We ran HSE on trigonal BiGaWO6 [#149] (remark: doubtful: two programs disagree under PBEsol) and found that its calculated lowest direct bandgap is 2.885 eV.